a-SiO2/a-InGaZnO4 stack, Zn atom (bonded to 4 O at 1.92 to 2.21 Å; 2.6 Å from the defect's centre; 6.2 Å into the amorphous InGaZnO4 from the interface) at an O vacancy with added F (charge +1; 6.4 Å into the amorphous InGaZnO4 from the interface) in a stack
functional: HSE06 ΔSCF
remark: atoms' shifts narrowly missed their lab check; one small model of the interface
E_B − ⟨E_B⟩ for Zn 2p (average taken inside the amorphous InGaZnO4 without the defect): 0.17 eV

reaction Co(iPr-dad)2* → Co(iPr-dad)* + iPr-dad* on Co/Si-terminated CoSi(100) precovered with 0.6 iPr-dad per nm², 1.56 nm² cell, iPr-dad: 1,4-diisopropyl-1,4-diazabutadiene
functional: harmonic transition-state theory on optB88-vdW//rev-vdW-DF2
remark: the same calculation in rev-vdW-DF2 missed its lab check on clean surfaces' barriers; close to its periodic image, so may depend on the cell's size; a lower path may have been missed; any barrier to entering the layer is left out; only an estimate, as no saddle converged; may be too fast, as any rise to the separated fragments isn't counted
log10 of the reactive sticking probability at 300 °C, assuming no blocking by the layer: -6.7

In-Ga-O in the amorphous phase (In:Ga at. ratio 3:1), O atom (bonded to 3 In and 1 Ga; 3.64 Å from the defect) at an O vacancy (charge +2; the missing O was bonded to 3 In; nearest metals In at 2.2 Å, In at 2.3 Å, In at 2.4 Å, Ga at 3.6 Å and Ga at 3.8 Å)
functional: LAK on r2SCAN geometries
remark: such values missed their lab check; a learned potential made the glass; includes a lasting rearrangement of the glass
C_Q (e²qQ/h) of ¹⁷O: 2.78 MHz

surface reaction Al(CH3CH(CH2)CH3)(CH2CHCH2)(ads) → Al(CH3CH(CH2)CH3)(ads) + CH2CHCH2(ads) on the Al termination of Ni2Al3(10-11)
functional: rev-vdW-DF2
remark: the saddle has no imaginary mode on a rigid slab; the barrier may be too low, as DFT didn't follow the whole path
breaking Al-C bond distance at the TS: 2.88 Å
q_Bader(ads) at the TS: -1.75 e
ΔZPE‡ (forward): 0.01 eV

Cd-substituted AlSb (F-43m, 1.56% Cd occupancy on the Al site, 2.7×10²⁰ cm⁻³), periodically repeated neutral impurity, at the pure host's r2SCAN+rVV10 lattice constants, SOC not included
functional: TASK on r2SCAN geometries
remark: not checked against measurements
folding-corrected band slope dE/dk at the Fermi surface relative to the undoped band's: 0.91
spectral weight of the unfolded band at the Fermi surface: 80 %
projection of the band onto Cd atoms at the Fermi surface: 2.8 %
projected weight of the undoped band on the atom to be replaced, at the Fermi surface: 0.2 %

gallium antimonide (GaSb) [No. 216], Be on Ga's site at the Ga core of the 30° Shockley partial, Burgers vector 1/6⟨112⟩, line along ⟨110⟩, glide plane (111), core structure: glide set, with its core atoms paired along the line, one defect per 17.3 Å of line
functional: DFT-r2SCAN
remark: this method missed its lab check in Si; includes the potential of a charged line, which depends on the cell
defect–dislocation binding energy at E_F = E_V + 0.09 eV, positive for attraction: -0.08 eV
defect–dislocation binding energy at E_F = E_V + 0.36 eV, positive for attraction: -0.08 eV

gallium nitride (GaN), complex formed by a zinc dopant on a gallium site and a manganese dopant on a gallium site, charge -1, spin 2, about Cs symmetry, nucleus: Ga with 4 N at 1.93 to 1.95 Å, 3.21 Å from the atom with the most spin, mean of 2 alike
functional: DD-PBE0 on HSE06 geometries
⁶⁹Ga quadrupole coupling constant: -4.41 MHz
Voronoi spin population of the atom: 0.010 electrons

magnesium oxide (MgO), complex formed by a lithium dopant on a magnesium site and a gallium dopant on a magnesium site, charge state +1, total spin 1/2, point group approx. Cs
functional: PBEsol on HSE06 geometries
remark: HSE06, which gave the structure, may spread the hole too far
net spin magnetization summed over all Ga sites: 0.00 electrons
net spin magnetization summed over all Li sites: 0.00 electrons
net spin magnetization summed over all Mg sites: -0.02 electrons
net spin magnetization summed over all O sites: 1.02 electrons

cristobalite-like germanium diselenide [No. 122], interstitial gold
functional: DD-RSH-CAM
remark: a lower state may be missing; this method missed its lab check on levels
full width at half maximum of the emission band at 300 K for hole capture at charge 0: 0.50 eV

O₂Si≡Si• centre near the SiO2/Si(001) interface, model 2, 0.9 Å into the amorphous SiO2 from interface 1, total charge 0, reaction: Si-F → bare Si + F in a nearby bond
functional: RPBE
remark: one path at one site in one model; a route with other bond changes is lower; the end is hardly a minimum; the climb out of an intermediate well exceeds this barrier; more than one step, with one saddle converged; not checked against measurements
reverse activation energy: 0.05 eV

S vacancy with added NH near the interface of amorphous HfO2 on single-layer WS2, distance to interface 1 = 1.5 Å, in 1L-WS2
functional: HSE06+D3(BJ)
remark: one site in one model; shallow levels aren't counted; the passivant doesn't stay bonded at the defect; includes a wider rearrangement of the stack
most stable charge state for E_F at the valence band maximum of monolayer WS2: 1 e
charge state with the lowest formation energy for E_F at the CBM of ML WS2: 0.00 e

the reaction SiH2Br2* → SiHBr2* + H* on Si-terminated HfSi(210) (axes b < c < a)
functional: harmonic transition-state theory on optB88-vdW//rev-vdW-DF2
remark: the same calculation in rev-vdW-DF2 missed its lab check on barriers; it probably has a faster way to split
200 °C forward rate constant, log10(k/s⁻¹): 8.4
300 °C forward rate constant, log10(k/s⁻¹): 9.2
400 °C forward rate constant, log10(k/s⁻¹): 9.7
300 °C reverse rate constant per site at unit coverages, log10(k/s⁻¹): 7.2
log10 of the reactive sticking coefficient at 300 °C: 0.0

hydroxylated bixbyite Y2O3(111), with 3.1 bridging OH per nm², C atom (in C2H3O2; bonded to 3 H and C) of reacted acetic acid (split into C2H3O2 (on Y) and H (on O)), coverage 0.52 per nm²
functional: PBEsol ΔSCF on r2SCAN+rVV10 geometries
remark: its lab check passed, but had no case like this; other products may be lower
C 1s binding energy (referenced to the vacuum level of the adsorbate-free surface, calibrated to one measured line): 289.90 eV

Ag at the Mo(110)/Ti(0001) coincidence interface, solute on the most open Mo site, interfacial coverage 1 atom / 1.05 nm², surface cells matched 15:14, rotation 0.4°, Ti strained 1.4% and -0.6%
functional: DFT-r2SCAN
remark: not checked against measurements; an idealized interface, with no sites tried inside the Ti; the partner has distorted; a lower, rearranged form isn't counted
dopant or impurity segregation energy, bulk Mo substitutional site as zero (negative if trapped): -0.72 eV

bare diamond(100), with symmetric dimers (2×1), surface C atom (bonded to H and 3 C; 0.1 Å above the adsorbate-free surface's top heavy atom) beside reacted SiH4 (split into SiH3 (on C) and H (on C)), surface coverage 0.99 nm⁻²
functional: r2SCAN on r2SCAN+rVV10 geometries
remark: other products may be lower
atoms-in-molecules (AIM) charge on C in the ground state: 0.02 e
Bader charge of C with the core hole (hole charge included): -0.95 e

amorphous silicon oxyfluoride (SiOF) whose F atomic fraction is 7% (represented by Si36F8O68), reaction Si-F + H2S → Si-SH + HF of one molecule with one Si-F bond, one representative site, reacting bond 1.58 Å, attacked Si coordinated by F (1.58 Å) and 3 O (1.61, 1.61, 1.61 Å), leaving F by 1 Si
functional: r2SCAN+rVV10
remark: the glass is a bond-switching model
ZPE correction to the energy of the reactant complex (relative to the isolated molecule and pristine glass): 0.11 eV
ΔZPE‡ relative to the separated gas molecule and glass host: 0.01 eV
vibrational zero-point term in the reaction energy (starting from the free molecule and the gas-free glass, ending with the by-product as free gas): 0.03 eV

MoP [P-6m2], dissolved Sn, rich limits set by the pure elements or spontaneous vacancies, ignoring other compounds
functional: PBEsol on r2SCAN geometries
remark: not checked against measurements
activation energy for interstitial diffusion at equilibrium under Mo-rich conditions, referenced to the most stable site: 9.05 eV
activation energy for interstitial diffusion at equilibrium under P-rich conditions, referenced to the most stable site: 7.53 eV

gaseous RhH(PF3)4, at 10 Pa with 100 Pa N2 as the bath gas
functional: unimolecular rate theory on r2SCAN-D4//PBE0-D3(BJ)
remark: the same calculation in ωB97M-V missed its lab check on main-group rates
log10 of an upper bound on the total one-step unimolecular decomposition rate in s⁻¹ at 100 °C: 0.0
log10 of an upper bound on the total one-step unimolecular decomposition rate in s⁻¹ at 200 °C: 4.2

V atom dissolved interstitially in amorphous Si3N4, net charge +4, Fermi energy at midgap, cell average over ground-state sites
functional: DFT-r2SCAN
remark: not checked against measurements; a learned potential made the glass; charge or spin leaves the guest in some cells; the guest binds to a flaw of the glass in some cells
incorporation energy with respect to bulk V: 4.68 eV
solution energy relative to a free vanadium atom: 0.03 eV

amorphous SiO2 surface carrying 4.1 × 10¹⁴ OH/cm², band of the Si-O stretch of OH bonded to Si (mixed with the motion of the slab's own bonds; the lower in wavenumber of 2 such; 4 modes per cell) at the reacting site before the step O-H* + Hf(NEtMe)4 → O-Hf(NEtMe)3* + HNEtMe, computational cell 1.5 nm² in area
functional: DFT-PBEsol
remark: one small patch, and a learned potential made the glass
mean bond distance of the stretching bonds: 1.632 Å

the reaction SiH3CH3* → CH3* + SiH3* on Si-terminated tetragonal WSi2(112) precovered with 18.5 W per nm², 1.24 nm² cell
functional: harmonic transition-state theory on rev-vdW-DF2
remark: this method missed its lab check on clean surfaces' barriers; an adsorbed state may be short-lived; the layer is metastable; only an estimate, as no saddle converged; further bonds break past the saddle
300 °C reverse rate constant per site at unit coverages, log10(k/s⁻¹): 4.1

the third intermediate in the aqueous cleavage of the Ti-O bond of Ti(OSiH3)2(OH)-OSiH3 (a cluster model of a silicate of Ti) by HF2⁻, 3 further explicit waters, etchant at 1 mol/L, a path on which the metal first binds the new group; at this point: with the bond whole and a new group other than water on the metal
functional: ωB97M-V/SMD//B3LYP-D4
Wiberg bond index of the Ti–O bond to the leaving group: 0.25
central Ti atomic charge (IAO): 1.52 e
IAO charge q(O) of the leaving atom: -0.87 e

gallium phosphide (GaP), indium dopant on a gallium site, charge 0, atom: P with 3 Ga at 2.35 Å and 1 In at 2.50 Å, 2.5 Å from the defect
functional: HSE06 ΔSCF on r2SCAN geometries
remark: such values missed their lab check, which had only other elements; one k-point can split like atoms by about 0.3 eV
P 2p core-level shift relative to the perfect crystal: -0.11 eV

clean (111) surface of aluminum, band of the antisymmetric C-H stretch of CH3 bonded to Si (4 modes per cell) at the reacting site after the step SiMe3* → SiMe2* + Me* (earlier: SiMe3(NMe2) dissociates at its bond to NMe2), computational cell 1.1 nm² in area
functional: r2SCAN+rVV10
remark: the product may have lower forms
mean bond distance of the stretching bonds: 1.095 Å
longitudinal Cartesian force constant between the bonded atoms: 29.9 eV/Å²